Calculated properties

With r2SCAN on r2SCAN+rVV10 geometries, we obtain for intact adsorbed RuCp2 on non-crystalline Al₂O₃ carrying 7.2 OH per nm² of surface (at a coverage of 0.90/nm²) (remark: one small patch, and a learned potential made the glass; the surface is metastable, as it has a lower form) a vacuum level with the adsorbate relative to that of the adsorbate-free surface of -0.16 eV. With DD-r2SCAN, we obtain for a B_Be center in wurtzite BeO (net magnetization 0 μB (q = -1), 1 μB (q = -2)) (remark: it has rearranged away from the named sites; one charge is never the lowest (negative U); such values missed their lab check) a Franck–Condon energy E_FC in final charge state -1, from the ground-state geometry of initial charge state -2 of 2.67 eV.